AlBr/W(110) by r²SCAN+rVV10//rev-vdW-DF2 (remark: the same calculation in rev-vdW-DF2 missed its lab check on binding energies) -> harmonic ΔG_ads at 200 °C, 10 Pa -2.21 eV, harmonic ΔG_ads at 300 °C, 10 Pa -1.97 eV, harmonic ΔG_ads at 400 °C, 10 Pa -1.73 eV
CH₃CHO/Mo(110) by optB88-vdW//rev-vdW-DF2 (remark: the same calculation in rev-vdW-DF2 missed its lab check on binding energies) -> harmonic ΔG_ads at 200 °C, 10 Pa -0.77 eV, harmonic ΔG_ads at 300 °C, 10 Pa -0.50 eV, harmonic ΔG_ads at 400 °C, 10 Pa -0.23 eV